{"compound": "monoclinic Ni₅Ge", "space_group": "C2/m", "system": "(100) surface plane, film 14.7 angstroms in thickness", "method": "r²SCAN", "mean distance to the nearest neighbour [Å]": 2.420, "distance between the film's outermost nuclei [Å]": 13.40, "shortest distance between two atoms [Å]": 2.361}